DFT results

1. Cs3CaSn2Br9 (Pnma), (111) surface: r2SCAN+rVV10 surface energy per unit area 0.26 J/m^2